First-principles data

Cd2HgS3 (Cm), Cl substituting for S (site 2 of 6), 1 in 18 by DFT (LDA) (remark: doubtful: it includes the strain energy of another functional's geometry) -> substitution energy E_sub 0.38 eV